Computed values

F1 Fr1 O3 S1 (space group P21/c) by r²SCAN → V_zz(Fr) 3.84 ×10²¹ V/m², EFG asymmetry (Fr) 0.92, V_zz(S) 10.2 ×10²¹ V/m², EFG asymmetry (S) 0.03, magnitude of the S quadrupole coupling constant 17.2 MHz, position of the highest-frequency peak in the sulfur NQR spectrum 8.59 MHz
lithium thallium rhodium fluoride LiTl2Rh3F12 (space group R-3m) by r²SCAN → V_zz(Rh) -9.23 ×10²¹ V/m², EFG asymmetry (Rh) 0.11
Na2 O8 P1 W1 Y1 (space group Ibca) by r²SCAN → V_zz(W) -11.9 ×10²¹ V/m², EFG asymmetry (W) 0.65, V_zz(P) 1.38 ×10²¹ V/m², EFG asymmetry (P) 0.16
gold scandium sulfide AuScS2 (space group P2/c) by r²SCAN → V_zz(Sc) 0.84 ×10²¹ V/m², EFG asymmetry (Sc) 0.67, magnitude of the Sc quadrupole coupling constant 4.49 MHz, position of the highest-frequency peak in the scandium NQR spectrum 0.917 MHz, V_zz(S) 7.40 ×10²¹ V/m², EFG asymmetry (S) 0.06